Calculated properties

Compound  System  Method  Remark  Lower bound on the uptake rate on Mo(110) relative to that on AlN at 400 °C, as log10  Lower bound on the uptake rate on Mo(110) relative to that on AlN at 550 °C, as log10  Upper limit of log10 of the uptake rate on Mo(110) over that on AlN at 400 °C  Upper limit of log10 of the uptake rate on Mo(110) over that on AlN at 550 °C
bare Mo(110) compared with AlN(0001) terminated on its top Al atoms by NH2 (three sites in four) and NH3 (one site in four)  initial uptake of MoCl5 after the inhibitor pyridine (100 Pa; a full layer wherever it stays), 10 Pa precursor partial pressure  transition-state theory on rev-vdW-DF2//r2SCAN+rVV10 (no better than guessing on published processes)  this method missed its lab check on sticking probabilities; first steps on ideal surfaces, not a film's selectivity; the limits are for a further step that takes 1 s or no time; this approach missed its lab check on selectivity; uptake on AlN may be too low; uptake on Mo(110) may be too high  -1.9  -3.9  4.7  4.7